crystal, symmetry, case, functional, remark, result
K3HCl2, P-3m1, at the lattice parameters of Rb3HCl2, r²SCAN, -, average nearest-neighbour interatomic distance 3.204 angstrom; average nearest-neighbor distance at the 6-coordinate K site 3.221 angstrom
Sn2GeSi9, P3m1, uniaxially strained by +1.2% along [0001], r²SCAN-L, -, mean atomic volume 23 Å^3/atom
Zr2TaSi3C6, P3m1, -, PBEsol+SOC, "doubtful: the average over energy may be far from the value at the Fermi level itself, and can even change the other way", average DOS within approximately ±0.4 eV of the Fermi level 0.240 states/eV per atom
La4Te3SeS3, C2, -, r²SCAN+SOC, -, mean atomic volume 33 Å^3/atom
SnBaN2, P4/nmm, at the lattice parameters of BaTiN2, HISS, -, min. optical phonon freq. at Γ (imag. as negative) 96.98 cm-1
Ti5NbC6, P-3m1, uniaxially strained by +1.5% along [0001], r²SCAN+SOC, -, computed energy band gap 0.0 eV
Hg4Cd2Te3SSe2, P1, -, r²SCAN, -, ΔH_f -0.4 eV per atom
NiAu2, I4/mmm, -, r²SCAN+SOC, "doubtful: the average over energy may be far from the value at the Fermi level itself, and can even change the other way", average DOS within approximately ±0.2 eV of the Fermi level 0.802 states/eV per atom
Li2PbSe2, P-3m1, -, GGA-PBEsol, -, "min. optical phonon freq. at Γ (imag. as negative) 64.80 cm-1; ⟨ε_∞⟩ 8.238; lattice thermal conductivity at room temperature, averaged over x, y and z 2.233 W/mK; phonon thermal conductivity κ_ph in the plane normal to c at room temperature 2.150 W/mK; lattice thermal conductivity in the c direction at room temperature 2.399 W/mK; κ_l,avg (300 K, no isotope scattering) 2.252 W/mK"
HfLiZn, P-6m2, on the lattice of HfCuZn, GGA-PBEsol, -, average nearest-neighbour interatomic distance 2.600 angstrom; average nearest-neighbor distance at the 3-coordinate Li site 2.470 angstrom
L10 VIr, P4/mmm, +1.8% shear strain between [110] and [001], HSE, without LO-TO splitting, highest phonon wavenumber at q = 0 (without LO–TO splitting) 260 cm-1
ZnIr2Hf, P4/mmm, -, r²SCAN, -, electron-phonon resistivity at 300 K 10 micro-ohm cm
SnTe3, P4/mmm, -, DFT-LDA, "doubtful: the k-mesh, or the interpolation on it, may be too coarse", average DOS within approximately ±0.2 eV of the Fermi level 0.485 states/eV per atom; Fermi velocity averaged over the Fermi surface 9.980 10⁵ m/s
WLuN3, P21/m, -, DFT-LDA, -, m_e* 0.42 mₑ
AgPdHfSi2, I-4m2, -, PET-OMat-S (machine-learned potential), -, ΔH_f -0.4 eV per atom
In3GaN2As2, Cm, +0.5% biaxial strain in the (010) plane, DFT-LDA, -, computed energy band gap 0.0 eV
Ag2SiSn, P4/mmm, -, DFT-LDA, -, ΔH_f 0.2 eV per atom
InCuOS, R-3m, -, GGA-PBEsol, -, bulk modulus B_0 113 GPa
GaTiSc2C, P4/mmm, -, MACE-MPA-0 (machine-learned potential), without LO-TO splitting, highest phonon wavenumber at q = 0 (without LO–TO splitting) 447 cm-1
Li2CsF3, I4/mmm, -, HSE06+BSE, -, lowest direct exciton binding energy 1.441 eV; energy of the lowest optically active exciton 8.112 eV; n(589 nm) with excitonic effects 1.611
CdB2TiO6, R-3, -, r²SCAN, -, min. optical phonon freq. at Γ (imag. as negative) 146.5 cm-1; ⟨ε_∞⟩ 4.281; zero-frequency electronic refractive index (directional average) 2.069; linear birefringence (e-ray index minus o-ray index) -0.185
SnSiGe2, P3m1, at 4.5 GPa, MS2, -, average DOS within approximately ±0.2 eV of the Fermi level 0.058 states/eV per atom
Ru2LaSi2N, I4/mmm, -, GGA-PBEsol, -, c33 278.1 GPa; c44 63.01 GPa; Poisson's ratio (Hill) 0.344; polycrystalline longitudinal elastic wave velocity v_l 6.099 km/s; S-wave velocity of the polycrystalline material 2.974 km/s; Debye temperature Θ_D from the average sound velocity 396.4 K
HfLi2Sr2Se5, C2/m, "(001) biaxial strain, ε_∥ = -1.5%, ε_⊥ = 0", GGA-PBEsol, -, strain-induced change in total energy 4.073 meV per atom; average in-plane stress (σ_xx + σ_yy)/2 (tensile > 0) -1.911 GPa
Al2YSc2N5, R3m, "(0001) biaxial strain, ε_∥ = +3%, ε_⊥ = 0", PET-OMat-S+D3(BJ) (machine-learned potential), without LO-TO splitting, highest phonon wavenumber at q = 0 (without LO–TO splitting) 659 cm-1
AuSr2, I4/mcm, -, LDA (VWN), -, average DOS within approximately ±0.2 eV of the Fermi level 0.857 states/eV per atom
FeZrCa2O6, Fm-3m, -, MS-B86bl, -, average DOS within approximately ±0.2 eV of the Fermi level 0.366 states/eV per atom; spin polarization near the Fermi level -100 %; largest atomic spin magnetic moment 1.663 μB
delta-Al3Pd2, -, under biaxial strain of +2% in the (11-20) plane, r²SCAN, -, min. optical phonon freq. at Γ (imag. as negative) 135.2 cm-1
Fe6TlGe, P4/mmm, -, r²SCAN+rVV10, -, ΔH_f 0.1 eV per atom
FrKBr2, R-3m, on the lattice of FrKCl2, r²SCAN+D3(BJ), without LO-TO splitting, highest phonon wavenumber at q = 0 (without LO–TO splitting) 150 cm-1
ScSbO4, P21/c, -, r²SCAN+D3(BJ), -, mean atomic volume 12 Å^3/atom
Cu4Ag2Pt, I4/mmm, -, r²SCAN, -, mean atomic volume 15 Å^3/atom